Computed values

Q: What does PET-OMat-S (machine-learned potential) give for ZrNbH4 (R-3m, rhombohedral)?
A: The minimum optical phonon frequency ω_min at the Γ point (imaginary modes negative) is 138.0 cm⁻¹.

Task: estimate the PBEsol result for BaSrHf2O6 (R3m, rhombohedral).
Answer: minimum optical phonon frequency ω_min at the Γ point (imaginary modes negative) -136.2 cm⁻¹

Task: estimate the r2SCAN result for TiCo (Pm-3m, cubic) (-1.5% (001) biaxial strain).
Answer: minimum optical phonon frequency ω_min at the Γ point (imaginary modes negative) 251.0 cm⁻¹

Q: What does PBE give for LuAlO3 (LuAP) (R3m, rhombohedral)?
A: The minimum optical phonon frequency ω_min at the Γ point (imaginary modes negative) is 169.5 cm⁻¹.

Task: estimate the GFN1-xTB (tight binding) result for GeSi7 (P-43m) (-2.25% biaxial strain in the (001) plane).
Answer: minimum optical phonon frequency ω_min at the Γ point (imaginary modes negative) 92.35 cm⁻¹

Task: estimate the PBEsol result for rhombohedral Sb (R-3m) (at 1 GPa).
Answer: minimum optical phonon frequency ω_min at the Γ point (imaginary modes negative) 87.12 cm⁻¹

Task: estimate the PBEsol result for B2NAs (P3m1, trigonal) (in the unit cell of B2NP).
Answer: minimum optical phonon frequency ω_min at the Γ point (imaginary modes negative) 158.5 cm⁻¹

Task: estimate the MACE-MPA-0 (machine-learned potential) result for ZrW2TiSi4 (Pm, monoclinic) (remark: doubtful: it relaxed to a cell whose proportions differ from the given one's by over 8%).
Answer: minimum optical phonon frequency ω_min at the Γ point (imaginary modes negative) 63.49 cm⁻¹

Task: estimate the SevenNet-l3i5 (machine-learned potential) result for Sc3Ti2N3O4 (Immm, orthorhombic).
Answer: minimum optical phonon frequency ω_min at the Γ point (imaginary modes negative) -303.0 cm⁻¹

Task: estimate the SevenNet-0 (machine-learned potential) result for IrCu3 (R-3m, rhombohedral).
Answer: minimum optical phonon frequency ω_min at the Γ point (imaginary modes negative) 57.30 cm⁻¹

Task: estimate the PET-OMat-S (machine-learned potential) result for NaAg4Sb2 (R-3m, rhombohedral).
Answer: minimum optical phonon frequency ω_min at the Γ point (imaginary modes negative) 32.56 cm⁻¹

Q: What does TPSS give for Pb2SSe (P4/mmm, tetragonal)?
A: The minimum optical phonon frequency ω_min at the Γ point (imaginary modes negative) is 21.03 cm⁻¹.